{"formula": "Si(110), with one H on each top Si atom, then modified (added H: 9.6 per nm²)", "case": "recoil ejection of SiH3 from the surface, kick along the outward normal to the group SiH3 as a whole, which has 1 Si-Si bond to the surface and whose Si lies 2.44 Å below the highest atom, 1.25 nm² cell at 0 K, one trajectory after a recoil of 8.292 eV", "xc": "r²SCAN molecular dynamics", "pull-back force on SiH₃ at 53.9 fs [eV/Å]": 1.07, "pull-back force on SiH₃ at 62.84 fs [eV/Å]": 1.40, "pull-back force on SiH₃ at 71.94 fs [eV/Å]": 1.56, "pull-back force on SiH₃ at 82.04 fs [eV/Å]": 1.56, "pull-back force on SiH₃ at 92.64 fs [eV/Å]": 1.07, "pull-back force on SiH₃ at 104.45 fs [eV/Å]": 0.89}